First-principles data

compound; space group; system; theory; remark; result
reaction Ru(cymene)(tmm)* → Ru(cymene)* + tmm* on Ru(0001) precovered with 10.1 H per nm²; -; 1.59 nm² cell, cymene: p-cymene, tmm: trimethylenemethane; rev-vdW-DF2; "this method missed its lab check on clean surfaces' barriers; the search may have missed a lower arrangement of the layer; the path may rise further; only an estimate, as no saddle converged"; transition-state energy relative to the adsorbed reactant 0.05 eV
gas-phase reaction SnF4 + H2O → SnF3(OH) + HF; -; -; ωB97M-V//PBE0-D3(BJ); "not checked against measurements; the saddle lies below the separated products; the reactants first form a complex; the barrier from the reactants' complex may be much higher"; "one-step enthalpic barrier at 298 K, measured from the isolated reactants -5.1 kJ mol⁻¹; activation Gibbs energy ΔG‡ at 298 K and 1 bar for a single step, with separated reactants as the zero of energy 35 kJ mol⁻¹; activation Gibbs energy ΔG‡ at 500 K and 1 bar for a single step, with separated reactants as the zero of energy 63 kJ mol⁻¹; activation Gibbs energy ΔG‡ at 700 K and 1 bar for a single step, with separated reactants as the zero of energy 91 kJ mol⁻¹"
diamond cubic Si; Fd-3m; Zn on Si's site next to interstitial F, charge +1, C1 symmetry, atom: the defect's F, with 1 Si and 1 Zn as neighbours; r2SCAN; a nearby empty level may soften the modes too much; "single-atom spring constant k_max along the stiffest direction with all other atoms clamped 27.7 eV/Å²; on-site force constant along the intermediate principal axis (all other atoms fixed) 1.09 eV/Å²; on-site force constant along the softest direction (all other atoms fixed) 0.70 eV/Å²"
substitutional N at the O site in a-InGaZnO with In:Ga:Zn = 10:1:1; -; at an O site with original In–O bond lengths of 2.09, 2.15 and 2.18 Å, E_F at the CBM, referenced to ½N2 and ½O2; HISS; "a learned potential made the glass; not checked against measurements, and a related check on crystals missed; a single hole may be bound too weakly; one site in one model"; formation energy in charge state 0 4.59 eV
gaseous RuCl2(NH2)⁻; -; triplet, anion of: amidodichlororuthenium; ωB97M-V//ωB97X-D3(BJ); the singlet is spin-contaminated, so the true gap is probably about twice this; S–T gap E_singlet − E_triplet (without ZPVE) 0.35 eV
vacant Si site near the interface between a pseudomorphic Si0.5Ge0.5 layer and its Si(001) substrate; -; in the Si0.5Ge0.5, 4.9 Å away from interface 1, site bonded to 2 germanium and 2 silicon atoms; r2SCAN; "one site in one model; shallow levels aren't counted"; "preferred charge state in the p-type limit (Fermi level at the Si0.5Ge0.5 VBM) 0.00 e; lowest-energy charge state with the Fermi level at the Si0.5Ge0.5 CBM -2 e"
tetragonal Ru2Al3; I4/mmm; Va_Al center, Al site with multiplicity 2 and Wyckoff letter a; r2SCAN; -; "point-defect relaxation volume from a 245-site supercell calculation -2.6 Å³; shortest vacancy–Ru distance 2.65 Å"
oxidation of the Si–Si bond in the silicon cluster model Si(SiH3)2(OH)-SiH3 by HO2⁻ in aqueous solution; -; 1 further explicit water, etchant at 1 mol/L, an alternative to the lowest path found, multistep oxidation; ωB97M-V/SMD//B3LYP-D4; "this method missed its lab check; the vibrations don't confirm a saddle; with so few waters the separated reactants lie too high, so the etchant seems too reactive"; maximum Gibbs energy rise from the reactants or any minimum to a later transition state at 25 °C 37.3 kJ mol⁻¹
aqueous SiF3-H + OH⁻ reaction (Si-H bond broken); -; with 3 extra explicit water molecules and 1 M etchant, via an associative route; LC-ωPBE-D3(BJ)/SMD//B3LYP-D4; this method missed its lab check; "maximum Gibbs energy rise from the reactants or any minimum to a later transition state at 25 °C 94.8 kJ mol⁻¹; base-10 logarithm of the per-bond Eyring rate in s⁻¹ at 25 °C and an etchant concentration of 1 mol L⁻¹ -3.8"
bare TiN(100); -; "Mo atom (in F5Mo; bonded to 5 F, and to N of the surface) of the adsorbed product of the step MoF6 → MoF5* + F*, coverage 0.86 per nm²"; r2SCAN on r2SCAN+rVV10 geometries; "the program warned about the relaxation's electronic state; may be in another magnetic state; the product may have lower forms"; "ground-state QTAIM charge of Mo 2.17 e; Bader charge on core-ionised Mo, counting the hole's positive charge 1.88 e; m_spin at the Mo site (ground state) -0.01 μ_B; local spin moment of Mo in the presence of the core hole 1.76 μ_B; screening electrons gained by the adsorbate with the core hole (Bader count, which overstates charge transfer) 1.15"
Ga-doped rutile TiO2 with 1 Ga replacing Ti and 1 interstitial Li per 8 formula units; -; most stable configuration found, cell and ions fully relaxed, P-1 symmetry; HSE06 on r2SCAN+rVV10 geometries; not checked against measurements; calculated band-gap energy 3.69 eV
a-SiO2 (4.1 OH/nm²); -; "reaction [C2H2N3]* + HfCl4 → Cl* + [C2H2N3]HfCl3 at a full inhibitor layer of 1,2,4-triazole (bound by triazole + OH* → C2H2N3* + H2O; 3.4 per nm²), surface cell area 1.45 nm², p = 10 Pa"; transition-state theory on HSE06-D3(BJ)//r2SCAN+rVV10; "not checked against measurements; an unconfirmed saddle; one patch of a glass that a learned potential made; the slab has a lower form; with estimated vibrations"; "common logarithm of the net per-site reaction rate in s⁻¹ at 150 °C, competition from other reactions ignored -8.8; common logarithm of the net per-site reaction rate in s⁻¹ at 250 °C, competition from other reactions ignored -4.6; common logarithm of the net per-site reaction rate in s⁻¹ at 350 °C, competition from other reactions ignored -3.1"
SiH2Cl2* → SiH2Cl* + Cl* on the Sc/Si-terminated ScSi(010) surface (lattice constants c < a < b); -; -; optB88-vdW//rev-vdW-DF2; "not checked against measurements; the program warned about an electronic state"; reaction energy with each species adsorbed separately -0.81 eV
free-standing (110) slab of nonpolar orthorhombic (Pbcn) HfO2 with 4 cation layers; -; top and bottom surfaces each with 3 H2O added per 39 Å², Miller indices of the 4.9 × 5.7 × 5.2 Å cell; r2SCAN+rVV10; not checked against measurements; "expansion (+) or contraction (−) of the 1–2 cation layer spacing relative to bulk (numbering starts at the outermost layer, both faces averaged) -0.1 %; expansion (+) or contraction (−) of the 2–3 cation layer spacing relative to bulk (numbering starts at the outermost layer, both faces averaged) 0.1 %"
rutile titanium(IV) oxide; P4_2/mnm; Zn_i center; r2SCAN; -; nearest-neighbor Zn-O distance (charge state +1) 1.88 Å
reaction Ti(CH3CH(CH2)CH3)(CH3)Cl2* + H* → Ti(CH3)Cl2* + CH3CH(CH3)CH3* on Al-terminated γ-TiAl(110); -; -; r2SCAN+rVV10//rev-vdW-DF2; "the same calculation in rev-vdW-DF2 missed its lab check; a much lower path may exist; the slab's lower magnetic state isn't used"; transition-state energy relative to the separately adsorbed reactants 1.44 eV
glassy InGaZnO4; -; "O atom (bonded to 2 In and 2 Ga; 3.21 Å from the defect) at an O vacancy holding two H (charge +2; as one H on metal and a hydroxyl; the missing O was bonded to 2 In, 1 Ga and 1 Zn; nearest metals Ga at 2.0 Å, In at 2.2 Å, Zn at 2.5 Å, In at 2.5 Å and Zn at 3.2 Å)"; HSE06 on r2SCAN geometries; "such values missed their lab check; a learned potential made the glass"; C_Q(¹⁷O) 3.98 MHz
Al(C2H5)3Cl* + Ir(CO)3* -> Al(C2H5)2Cl* + Ir(C2H5)(CO)3* on Al/Ir-terminated IrAl (110); -; -; optB88-vdW//rev-vdW-DF2; "this method puts whole depositions too far uphill; a bond is so stretched that an adsorbate may be little more than its pieces"; reaction energy with each species adsorbed separately -0.82 eV
gaseous MoCp(OH); -; name: (cyclopentadienyl)(hydroxo)molybdenum; B2GP-PLYP-D3(BJ)//ωB97X-D3(BJ); not checked against measurements; "vertical ionisation energy (VIE) 6.32 eV; ionization energy (adiabatic) 6.15 eV"
F on O's site in a stack of amorphous SiO2 between Mo(110) electrodes with 1.8 more O per nm²; -; 3.2 Å from the electrode's outer plane at interface 1, in the amorphous SiO2, at a site bonded to 2 Mo + 1 Si, 8.9×10¹³ per cm²; r2SCAN; "one site in one model; the defect moves or rebonds away from this site; includes another atom's leaving its site; includes a wider rearrangement of the stack; not checked against measurements"; ΔE_f at the gate-electrode Fermi level, F2 and O2 molecules as references -0.24 eV
amorphous HfO2 on amorphous InGa3Zn2O8; -; "added N atom (bonded to 2 Ga at 1.86 to 1.88 Å, 1 Zn at 2.09 Å and 1 In at 2.16 Å; 6.2 Å into the amorphous InGa3Zn2O8 from the interface) at an O vacancy with added N (charge -1; 6.2 Å into the amorphous InGa3Zn2O8 from the interface) in a stack"; HSE06; "one small model of the interface; includes a wider rearrangement of the stack"; ground-state intrinsic atomic orbital charge q_IAO of N -1.05 e
vacancy-compensated Ca-doped Hf0.5Zr0.5O2 (monoclinic, P21/c) with 3.12% Ca on cation sites and 1.56% vacancies on O sites; -; -2% biaxial strain relative to the polar phase's (001) plane, lowest-energy orientation for this phase, one Zr16Hf15CaO63 SQS cell; PBEsol; not checked against measurements; "short lattice constant of the pseudocubic cell 4.938 Å; median of the three pseudocubic lattice parameters 5.140 Å; longest cell edge in the pseudocubic setting 5.372 Å"
splitting of chemisorbed SiI2OCH3 into adsorbed SiIOCH3 and an iodine adatom on Si-terminated NbSi2(10-12); -; -; harmonic transition-state theory on r2SCAN+rVV10//rev-vdW-DF2; "the same calculation in rev-vdW-DF2 missed its lab check on barriers; the surface itself rearranges"; log10(k_rev/s⁻¹) at 300 °C, per site at unit coverages 7.7
rhombohedral yttrium oxide fluoride; R-3m; As_i center; r2SCAN with HSE06 band edges; "a lower state may be missing; the guest may have taken a host atom's site; the host's gap may be too narrow"; "ε(-1/-3) − E_v 4.27 eV; E_c − ε(-1/-3) 2.37 eV"
one Pt atom on a perfect, vacancy-free 1H-NbS2 ML sheet (freestanding); -; at the energy maximum along the penetration reaction coordinate; rev-vdW-DF2; -; sheet distortion energy (E_dist) 4.42 eV
dissociative electron attachment to gas-phase HfClBr2 yielding Br⁻ and HfClBr; -; -; B2GP-PLYP-D3(BJ)//ωB97X-D3(BJ); not checked against measurements; thermochemical threshold at 0 K 1.33 eV
reaction SiBr* → Br* + Si* on Si-terminated C49-TiSi2(021) (axes a < c < b); -; -; optB88-vdW//rev-vdW-DF2; not checked against measurements; reaction energy with each species adsorbed separately -0.28 eV
Y-doped rocksalt Ga0.75Sc0.25N with 4.17% of the cation sites substituted; -; zero stress, one Ga34Sc12Y2N48 special quasirandom structure (SQS); r2SCAN+rVV10; -; volume/cation 20.21 Å³
gas-phase reaction SiMe2(OMe)2 + HF → SiMe2F(OMe) + MeOH; -; -; ωB97M(2)//PBE0-D3(BJ); not checked against measurements; reaction enthalpy ΔH_r at T = 298 K -41.2 kJ mol⁻¹
SiO2 on InGaZnO4 (both amorphous, model 2); -; "Si atom (bonded to 3 O at 1.64 to 1.67 Å and 1 Si at 2.49 Å; 1.5 Å from the defect's centre; 5.5 Å into the amorphous SiO2 from the interface) at an O vacancy (charge 0; 4.4 Å into the amorphous SiO2 from the interface) in a stack"; PBEsol ΔSCF on HSE06 geometries; "atoms' shifts narrowly missed their lab check; one small model of the interface; the frozen core made Si's shifts 12% too large in test molecules"; "Si 2p core-level shift (CLS) referenced to the same atom in the defect-free cell -0.72 eV; initial-state Si 2p binding energy shift relative to the same atom in the defect-free structure -0.15 eV; Si 2p chemical shift due to final-state effects, relative to the same atom in the defect-free system -0.57 eV"
reaction Mo(CO)3(PH3)(g) + e⁻ → Mo(CO)3⁺(g) + PH3(g) + 2e⁻; -; -; r2SCAN-D4//ωB97X-D3(BJ); not checked against measurements; thermochemical threshold at 0 K 9.49 eV
adsorbate-free hexagonal La2O3(0001); -; Cl atom (bonded to 3 La of the surface) of the adsorbed product of the step MoO2Cl2 → MoO2Cl* + Cl*, at a coverage of 0.83/nm²; r2SCAN+rVV10; the product may have lower forms; "distance from Cl to the nearest surface La atom 2.89 Å; Cl-La bond length to surface (max) 3.01 Å; height above the topmost non-hydrogen atom of the adsorbate-free surface 1.0 Å"